Calculated properties

chlorine at the Σ5 (210)[001] symmetric tilt grain boundary in bcc molybdenum, solute concentration at the boundary of 1 atom/0.89 nm² by GGA-PBEsol (remark: only its sign in r2SCAN was checked against measurements) → free-surface minus interface segregation energy per solute atom (Rice-Wang, negative = embrittling), with the solute at its as-cleaved surface site -3.55 eV
Mo at the symmetric [1-100] tilt grain boundary with (11-21) boundary plane in hcp Ru, solute concentration at the boundary of 1 atom/0.84 nm² by GGA-PBEsol (remark: only its sign in r2SCAN was checked against measurements) → solute-induced change in the work of separation per solute atom in the Rice-Wang model, lowest-energy site on either fracture surface (negative = embrittling) -0.14 eV